DFT results

1. cyclo[C(CHC)CCHCHCH]* on Ru(0001): RPBE//rev-vdW-DF2 (remark: the same calculation in rev-vdW-DF2 missed its lab check) formation energy referenced to gas-phase CH₄ and H₂ 9.33 eV
2. CH3C(O)CC(CH3)O adsorbed on Mo(110): r2SCAN+rVV10//rev-vdW-DF2 (remark: the same calculation in rev-vdW-DF2 missed its lab check) ΔEf (vs. CH₄(g), H₂O(g), H₂(g)) 2.89 eV